Computed values

According to HSE06+SOC, mobile electrons in triclinic Na4TiO4 in No. 2 has a S at carrier concentration 1e+18 cm⁻³ and T = 900 K of -571 μV K⁻¹, a S at carrier concentration 1e+19 cm⁻³ and T = 900 K of -374 μV K⁻¹ and a S at carrier concentration 1e+20 cm⁻³ and T = 900 K of -187 μV K⁻¹.